{"formula": "Ni5Ba6O15", "sg": "#155", "xc": "r²SCAN", "largest spin moment on one atom [μB]": 1.619}
{"formula": "Zr2Ga3", "sg": "Cmcm", "xc": "optB86b-vdW", "remark": "doubtful: it includes the strain energy of another functional's geometry", "energy of formation [eV/atom]": -0.57}
{"formula": "Pt6Y2B", "sg": "#225", "case": "at the lattice parameters of Sc2Pt6B", "xc": "PET-MAD-S 1.6 (machine-learned potential)", "shear modulus (Hill average) [GPa]": 25.31, "Young's modulus (Hill average) [GPa]": 73.32, "elastic constant C11 [GPa]": 331.4, "elastic constant C12 [GPa]": 188.7, "elastic constant C44 [GPa]": 10.43, "Poisson's ratio (Hill average)": 0.448}
{"formula": "Al5Pt3", "sg": "#12", "xc": "PET-OMat-S (machine-learned potential)", "lowest optical phonon at the zone centre (negative if imaginary) [cm⁻¹]": 39.19}
{"formula": "LiCs2NF6", "sg": "#225", "case": "at 9 gigapascals", "xc": "HSE06", "remark": "without LO-TO splitting", "top optical phonon [cm-1]": 478}
{"formula": "GaSc4C2Sb", "sg": "#187", "xc": "r²SCAN", "elastic constant C33 [GPa]": 205.5, "elastic constant C44 [GPa]": 60.19, "Poisson's ratio (Hill average)": 0.228, "longitudinal speed of sound in a polycrystal [km/s]": 6.380, "transverse speed of sound in a polycrystal [km/s]": 3.785, "elastic Debye temperature [K]": 480.0}
{"formula": "Hg2CdMgSe4", "sg": "#160", "case": "R3m site ordering, fraction of unlike pairs = 10%", "xc": "PBEsol", "energy of formation [eV/atom]": -0.54}
{"formula": "B4N2PSb", "sg": "Cm", "case": "-3% biaxial strain in the (100) plane, other dimensions held", "xc": "r²SCAN-L", "density of states within about 0.2 eV of the Fermi level [states/eV per atom]": 0.108}
{"formula": "BaCsP", "sg": "#129", "xc": "r²SCAN", "bulk modulus [GPa]": 16}
{"formula": "ordered Ba0.8Ca0.2Te", "sg": "#166", "xc": "SevenNet-l3i5 (machine-learned potential)", "energy of formation [eV/atom]": -1.79}
{"formula": "Co3Pd", "sg": "#187", "xc": "PBEsol", "net moment [μB/atom]": 1.33}
{"formula": "PbSi4O9", "sg": "C2", "xc": "BLYP", "computed band gap [eV]": 3.34}
{"formula": "Rb2Si2Se5", "sg": "C2/c", "case": "-2.4% biaxial strain in the (001) plane", "xc": "r²SCAN", "lattice constant a [Å]": 15.79, "lattice constant b [Å]": 15.68, "lattice constant c [Å]": 9.580, "density [g/cm³]": 3.596, "mean distance to the nearest neighbour [Å]": 2.494, "shortest distance from Si to its first shell of neighbours [Å]": 2.174}
{"formula": "HfZn3AlGa2", "sg": "C2/m", "case": "C2/m order with 67% unlike pairs", "xc": "r²SCAN", "density of states within about 0.4 eV of the Fermi level [states/eV per atom]": 0.264}
{"formula": "Pd2FeZr", "sg": "#139", "xc": "SevenNet-l3i5 (machine-learned potential)", "lowest optical phonon at the zone centre (negative if imaginary) [cm⁻¹]": 107.2}
{"formula": "Hf4Zr2InBi2", "sg": "Amm2", "xc": "PBEsol", "energy of formation [eV/atom]": -0.24}